First-principles data

## rocksalt magnesium oxide, nitrogen–gallium defect pair (N_O–Ga_Mg), charge +1, spin 1/2, about C2v symmetry, nucleus: Mg with 5 O at 2.04 to 2.13 Å and 1 N at 2.17 Å, 2.17 Å from the atom with the most spin, mean of 4 alike
r²SCAN on HSE06 geometries results
remark: the sign means little, as η is near 1
e²qQ/h for ²⁵Mg: -1.21 MHz